Computed values

Calculations on an O atom (bonded to 2 In and 1 Zn; to 3 In and 1 Zn without the defect; 3.60 Å from the defect) at interstitial H (charge -1; as a hydroxyl; nearest metals Zn at 2.3 Å, In at 2.6 Å, Zn at 2.9 Å, In at 2.9 Å and Ga at 2.9 Å) in low-density amorphous InGaZnO4 (5.53 g/cm³) with r2SCAN (remark: not checked against measurements; a learned potential made the glass; metals trap two of the electrons, and in HSE06 such forms are almost never as stable as charge +1; without the cell's charged background, about 0.2 eV higher per unit of positive charge; with the core hole its sign may differ) yield an initial-state O 1s binding-energy shift (relative to its element's mean in the defect-free film) of -0.26 eV and an initial-state O 1s binding-energy shift (relative to the same atom without the defect) of -0.51 eV.